compound & symmetry & theory & result & experiment \\
\hline
kotulskite (PdTe) & - & DFT (LDA) & density 9.46 g/cm3; E$_{compound}$ − E$_{competing}$ phases 4 meV per atom; DOS at the Fermi level 0.51 per eV per atom & density = 9.18 g/cm³ (kotulskite, nickeline type) \\
orthorhombic OPrS & Cmce, #64 & DFT-r2SCAN & density 5.50 g/cm3; E$_{compound}$ − E$_{competing}$ phases 7 meV per atom & - \\
orthorhombic O$_{10}$Sn$_{3}$Ti$_{2}$ & Cmm2, #35 & DFT-r2SCAN & density 5.93 g/cm3; E$_{compound}$ − E$_{competing}$ phases 32 meV per atom; cohesion energy 5.59 eV per atom & - \\
CdAl2Se4 & Fd-3m & r2SCAN+rVV10 & density 5.05 g/cm3; E$_{compound}$ − E$_{competing}$ phases 41 meV per atom; cohesion energy 3.71 eV per atom & density = 5.13 g/cm³ (spinel, high-pressure phase, made at 4.5 GPa and 400 C, X-ray density) \\
cubic Gd$_{2}$O$_{7}$Ti$_{2}$ & Fd$\bar{3}$m, #227 & DFT-r2SCAN & density 6.58 g/cm3; E$_{compound}$ − E$_{competing}$ phases -7 meV per atom; cohesion energy 6.98 eV per atom & density = 6660 kg/m³ \\
trigonal Cu$_{2}$PbS$_{4}$Si & P3$_{2}$21, #154 & r2SCAN+rVV10 & density 5.17 g/cm3; E$_{compound}$ − E$_{competing}$ phases 14 meV per atom; cohesion energy 4.14 eV per atom & Cu2PbS4Si (α, trigonal): density = 5.0664 g/cm³ (calculated from X-ray cell) \\
CeTe & Fm-3m & r2SCAN+rVV10 & density 6.76 g/cm3; E$_{compound}$ − E$_{competing}$ phases -91 meV per atom; cohesion energy 5.11 eV per atom; DOS at the Fermi level 1.01 per eV per atom & - \\
PtHf23N12 & Pmm2 & DFT-r2SCAN & density 13.48 g/cm3; E$_{compound}$ − E$_{competing}$ phases 160 meV per atom; cohesion energy 7.09 eV per atom; DOS at the Fermi level 0.41 per eV per atom & - \\